DFT results

compound, space group, system, theory, remark, "equilibrium activation energy for diffusion by the interstitial mechanism, relative to its most stable site (Ta-rich limit) [eV]", "equilibrium activation energy for diffusion by the interstitial mechanism, relative to its most stable site (N-rich limit) [eV]"
ditantalum nitride (Ta2N), P-31m, "solute Sn atoms, chemical-potential range limited by precipitation of the pure elements or by vacancies forming spontaneously, without other compounds as competing phases", PBEsol on r2SCAN geometries, not checked against measurements, 6.81, 8.40